DFT results

A neutral Ni-on-Cu antisite (site 3 of 3) in Pt2NiCu5 [Pbam] (32-atom cell) was studied in SOGGA, where its N(E) within ~0.4 eV of E_F equals 0.920 states/eV per atom.
Ag on the Mg site (Ag_{Mg}) (5-fold site) in Mg5Si3 [I4/mcm] (1 out of 40) was studied in LDA, where its N(E) within ~0.4 eV of E_F equals 0.345 states/eV per atom.
Within LDA, a neutral Se-on-S antisite (site 3 of 3) in MoVS3Se [Pmm2] (24-atom cell) is found to have a N(E) within ~0.4 eV of E_F of 0.544 states/eV per atom.
Within r²SCAN, a neutral Cr vacancy in Ca3CrN3 [Cmcm] (28-atom cell) is found to have a N(E) within ~0.4 eV of E_F of 0.145 states/eV per atom, a net magnetic moment of the simulation cell (spin only) of 0.000 μ_B and a largest atomic spin magnetic moment of 0.000 μ_B.
Within r2SCAN+SOC, HfTiGe [I4/mmm] is found to have a N(E) within ~0.4 eV of E_F of 0.836 states/eV per atom.
Pd on the Pt site (Pd_{Pt}) (site 1 of 3) in Pt5RhV2 [Pbam] (1 out of 20) was studied in PBEsol, where its N(E) within ~0.4 eV of E_F equals 1.044 states/eV per atom, its DOS spin polarization near E_F equals 55.07 %, its net magnetic moment of the simulation cell (spin only) equals 7.229 μ_B and its largest atomic spin magnetic moment equals 1.173 μ_B.
Ga on the Ge site (Ga_{Ge}) in Fe3Ge [Fm-3m] (1 out of 8) was studied in r2SCAN+rVV10, where its N(E) within ~0.4 eV of E_F equals 0.780 states/eV per atom, its DOS spin polarization near E_F equals -50.78 %, its net magnetic moment of the simulation cell (spin only) equals 56.56 μ_B and its largest atomic spin magnetic moment equals 2.682 μ_B.
A neutral Hf vacancy defect (Va_{Hf}) in VNb2Hf2C5 [R-3m] (supercell of 40 atoms) was studied in PBEsol, where its N(E) within ~0.4 eV of E_F equals 0.341 states/eV per atom.
A neutral W vacancy defect (Va_{W}) (site 1 of 2) in VW2Ta5C8 [Cm] (supercell of 48 atoms) was studied in rMS-RPBEl (remark: doubtful: the average over energy may be far from the value at the Fermi level itself, and can even change the other way), where its N(E) within ~0.4 eV of E_F equals 0.330 states/eV per atom.
Pb on the Al site (Pb_{Al}) (next to 10 Al, 1 Mo and 1 Ta) in Al7Co3MoTa [P1] (1 out of 21) was studied in r²SCAN, where its N(E) within ~0.4 eV of E_F equals 0.662 states/eV per atom.
Ba substituting for Ca in Ca2Rh3Pt [R-3m] (1 in 8) was studied in SCAN, where its N(E) within ~0.4 eV of E_F equals 0.790 states/eV per atom.
Hf3Zr3Ti2N8 [Cm] was studied in rev-vdW-DF2, where its N(E) within ~0.4 eV of E_F equals 0.366 states/eV per atom.